Crystal, Case, Theory, Remark, Bulk-based EA of the positively polarized surface [eV], Depth of the bulk conduction band minimum below the vacuum level of the negative polar face [eV]
"substrate-free HfO2 film with a thickness of 8 cation layers, cut parallel to the (101) plane of the polar Pca21 crystal", "polarization along c, 2 OH⁻ adsorbed on the positive surface and 2 H⁺ on the negative surface per 36 Å² cell", r2SCAN+rVV10, not checked against measurements; sensitive to the arrangement of H; the k-mesh can miss a band edge, 0.47, 0.47